SrCa₃Cu intermetallic [Pm-3m], lattice parameters set to SrCa₃Pt values by LDA+SOC (remark: doubtful) => density of electronic states g(E) within roughly 0.2 eV on either side of the Fermi level 1.150 states/eV per atom
NbNi₄ intermetallic [I4/m], lattice parameters set to NbPt₄ values by MS2 => density of electronic states g(E) within roughly 0.2 eV on either side of the Fermi level 1.648 states/eV per atom
tantalum titanium carbide TaTi₅C₃ [P31m] by hybrid DFT (HSE06) => density of electronic states g(E) within roughly 0.2 eV on either side of the Fermi level 0.587 states/eV per atom
Ta₂Ni intermetallic [Fmmm] by HSEsol => density of electronic states g(E) within roughly 0.2 eV on either side of the Fermi level 0.664 states/eV per atom, average Fermi velocity 5.018 10⁵ m/s
Y₂CoAl₃ intermetallic [Cm] by DFT (r2SCAN) => density of electronic states g(E) within roughly 0.2 eV on either side of the Fermi level 0.745 states/eV per atom, Drude plasma energy ħω_p averaged over directions 3.261 eV, mean ρ0 × λ over crystal directions 16.11 10⁻¹⁶ Ω m²
Sc₃GeO [Pm-3m], lattice parameters set to Sc₃SnO values by SCAN => density of electronic states g(E) within roughly 0.2 eV on either side of the Fermi level 0.993 states/eV per atom
Mg₂ScAg intermetallic [P4mm] by SCAN+rVV10 => density of electronic states g(E) within roughly 0.2 eV on either side of the Fermi level 0.491 states/eV per atom, average Fermi velocity 5.439 10⁵ m/s
PbGe₂Si₂ [R3m] by hybrid DFT (HSE06) => density of electronic states g(E) within roughly 0.2 eV on either side of the Fermi level 0.021 states/eV per atom
MoOBr₂I₂ [C2/m], +1.5% biaxial strain in (001), no Poisson relaxation by DFT (LDA) => density of electronic states g(E) within roughly 0.2 eV on either side of the Fermi level 0.250 states/eV per atom, E_strained − E_unstrained 5.585 meV per atom, average in-plane normal stress (+ tensile, − compressive) 2.242 GPa
Ga₂Al₂N₃As [P3m1], P = 10 GPa by hybrid DFT (HSE06) => density of electronic states g(E) within roughly 0.2 eV on either side of the Fermi level 0.074 states/eV per atom
Sr₄MgAg intermetallic [P4/mmm], lattice parameters set to Ca₄MgAg values by AM05 => density of electronic states g(E) within roughly 0.2 eV on either side of the Fermi level 0.906 states/eV per atom
HfTaAg intermetallic [P4/nmm] by AM05 => density of electronic states g(E) within roughly 0.2 eV on either side of the Fermi level 0.831 states/eV per atom
TiTe₂S [P2₁/m] by HSE06+D3(BJ) => density of electronic states g(E) within roughly 0.2 eV on either side of the Fermi level 0.166 states/eV per atom
CaYCuGa [F-43m] by hybrid DFT (HSE06) => density of electronic states g(E) within roughly 0.2 eV on either side of the Fermi level 0.441 states/eV per atom, average Fermi velocity 6.023 10⁵ m/s, arithmetic mean of the Voigt and Reuss shear moduli 31.28 GPa, E_VRH 78.73 GPa, single-crystal elastic constant C11 78.80 GPa, single-crystal elastic constant C12 42.08 GPa
LaScPt₂Zn intermetallic [I-4m2], biaxial ε∥ = +3%, (001) plane by HSEsol => density of electronic states g(E) within roughly 0.2 eV on either side of the Fermi level 0.541 states/eV per atom, E_strained − E_unstrained 15.06 meV per atom, average in-plane normal stress (+ tensile, − compressive) 3.627 GPa
CrB-type YGe, biaxial ε∥ = -0.8%, (001) plane by DFT (LDA) => density of electronic states g(E) within roughly 0.2 eV on either side of the Fermi level 0.499 states/eV per atom, average Fermi velocity 4.551 10⁵ m/s, E_strained − E_unstrained 1.963 meV per atom, average in-plane normal stress (+ tensile, − compressive) -1.626 GPa
rhombohedral EuOF by DFT-PBEsol => density of electronic states g(E) within roughly 0.2 eV on either side of the Fermi level 1.581 states/eV per atom, spin polarization near the Fermi level 100 %, maximum local spin moment 6.050 μB
TaMoInC [P-6m2] by DFT-PBEsol => density of electronic states g(E) within roughly 0.2 eV on either side of the Fermi level 0.501 states/eV per atom, arithmetic mean of the Voigt and Reuss shear moduli 98.73 GPa, E_VRH 251.5 GPa, single-crystal elastic constant C11 306.0 GPa, single-crystal elastic constant C12 92.12 GPa, single-crystal elastic constant C13 143.2 GPa
Hg₄SeTe₃ [R-3m] by LDA (VWN) (remark: doubtful) => density of electronic states g(E) within roughly 0.2 eV on either side of the Fermi level 0.523 states/eV per atom
SrMgPd2Ga [I-4m2] by hybrid DFT (HSE06) => density of electronic states g(E) within roughly 0.2 eV on either side of the Fermi level 0.385 states/eV per atom
TiNi intermetallic [Pnma] by SOGGA11 (remark: doubtful: it relaxed to a cell whose proportions differ from the given one's by over 8%) => density of electronic states g(E) within roughly 0.2 eV on either side of the Fermi level 1.001 states/eV per atom
copper selenide CuSe₂ [Pnnm] by DFT (r2SCAN) => density of electronic states g(E) within roughly 0.2 eV on either side of the Fermi level 0.466 states/eV per atom, Drude plasma energy ħω_p averaged over directions 4.712 eV, mean ρ0 × λ over crystal directions 13.52 10⁻¹⁶ Ω m² [observed: CuSe2 (phase not stated): plasma energy 5.4 eV (approximate, free-carrier part with interband transitions removed, reflectivity Drude-oscillator fit)]
AuCu₂SbS₄ [I-42m], -2% axial strain in the [001] direction by DFT (r2SCAN) => density of electronic states g(E) within roughly 0.2 eV on either side of the Fermi level 0.080 states/eV per atom, E_strained − E_unstrained 1.011 meV per atom, tension-positive uniaxial stress -0.778 GPa
vanadium tantalum nitride V₃TaN [Pm-3m] by hybrid DFT (HSE06) => density of electronic states g(E) within roughly 0.2 eV on either side of the Fermi level 0.681 states/eV per atom
hafnium zirconium molybdenum silicide HfZrMo₂Si₂ [Cm], lattice parameters set to HfZrTa₂Si₂ values by DFT-PBEsol => density of electronic states g(E) within roughly 0.2 eV on either side of the Fermi level 0.636 states/eV per atom, Drude plasma energy ħω_p averaged over directions 2.248 eV, mean ρ0 × λ over crystal directions 28.69 10⁻¹⁶ Ω m²
SiSe2F5 [C2/m], +2.25% shear strain between [100] and [010] by rVV10 => density of electronic states g(E) within roughly 0.2 eV on either side of the Fermi level 0.137 states/eV per atom, E_strained − E_unstrained 0.754 meV per atom, shearing stress (τ) 0.664 GPa
Zn7Al [P-6m2] by hybrid DFT (HSE06) => density of electronic states g(E) within roughly 0.2 eV on either side of the Fermi level 0.151 states/eV per atom
Sr4Zn [I4/mmm] by DFT-PBEsol => density of electronic states g(E) within roughly 0.2 eV on either side of the Fermi level 0.954 states/eV per atom, arithmetic mean of the Voigt and Reuss shear moduli 11.29 GPa, E_VRH 27.64 GPa, single-crystal elastic constant C11 38.32 GPa, single-crystal elastic constant C12 1.53 GPa, single-crystal elastic constant C13 10.71 GPa
MnSeF [P3m1] by r2SCAN+rVV10 => density of electronic states g(E) within roughly 0.2 eV on either side of the Fermi level 0.324 states/eV per atom, average Fermi velocity 3.209 10⁵ m/s, spin polarization near the Fermi level 99.99 %, maximum local spin moment 3.991 μB
V₆RhNi intermetallic [Pm-3] by hybrid DFT (HSE06) => density of electronic states g(E) within roughly 0.2 eV on either side of the Fermi level 0.688 states/eV per atom
Ag3PdNi [P2/m], at 4 GPa by DFT-PBEsol => density of electronic states g(E) within roughly 0.2 eV on either side of the Fermi level 0.560 states/eV per atom
BaPdZnIn intermetallic [R3m] by AM05 => density of electronic states g(E) within roughly 0.2 eV on either side of the Fermi level 0.566 states/eV per atom, average Fermi velocity 4.622 10⁵ m/s